First-principles data

Formula  Space group  System  Method  Result
tetragonal RuGaAl  P4/mmm, tetragonal  -  DFT-r2SCAN  shear modulus G 120 GPa; modulus of elasticity 295 GPa
tetragonal Rb2CdZn2Sn2Sb6  I-42m, tetragonal  temperature: 300  DFT-r2SCAN  lattice thermal conductivity along the most conductive direction at 300 K (BTE, r2SCAN) 0.96 W/m·K; mean κ_lat at 300 K with no phonon–isotope scattering (r2SCAN phonon BTE) 0.97 W/m·K; four-phonon contribution to the total scattering rate of heat-carrying phonons at 300 K (BTE, r2SCAN) 8.0 %; phonon MFP at 50% of cumulative κ_L at 300 K from the Boltzmann transport equation with r2SCAN 39.0 nm; BTE-calculated LTC along the a axis at 300 K using r2SCAN 0.96 W/m·K; BTE-calculated b-direction phonon thermal conductivity κ_ph at 300 K in r2SCAN 0.96 W/m·K
monoclinic SrTa2Si4O14  Pc, monoclinic  -  HSEsol  theoretical minimum vertical gap between the valence and conduction bands 5.71 eV; density 4.45 g/cc; decomposition energy ΔE_d (compound minus competing phases) 21 meV/atom
BaTiTeO6  Pmc21  -  r2SCAN+rVV10  magnetic moment per atom 0.0 μ_B/atom